Computed values

Compound & Space group & System & Theory & Result \\
\hline
NbTiLa$_{2}$Ge$_{2}$ & P-4m2 & +1% biaxial strain in the (001) plane & r2SCAN meta-GGA & electronic DOS in a window of about ±0.2 eV centered on the Fermi energy 0.874 states/eV per atom; strain energy E$_{s}$ 2.266 meV per atom; mean in-plane stress (negative in compression) 1.375 GPa \\
Sr$_{2}$N$_{2}$Cl & C2/c & - & DFT-LDA & electronic DOS in a window of about ±0.2 eV centered on the Fermi energy 0.448 states/eV per atom \\
SnGa$_{2}$Zn$_{2}$ & P-3m1 & on the lattice of Au2Ga2Sn & r2SCAN meta-GGA & electronic DOS in a window of about ±0.2 eV centered on the Fermi energy 0.393 states/eV per atom; unscreened plasma energy averaged over polarisation directions 9.130 eV; intraband plasma frequency ω$_{p}$ (E ∥ ab) 8.420 eV; unscreened plasma frequency along c 10.40 eV; ⟨ρλ⟩ (orientational average) 8.028 10⁻¹⁶ Ω m²; bulk resistivity × MFP, basal plane 9.380 10⁻¹⁶ Ω m² \\
Na$_{2}$Te$_{5}$ & C2/m & - & DFT-LDA & electronic DOS in a window of about ±0.2 eV centered on the Fermi energy 0.097 states/eV per atom \\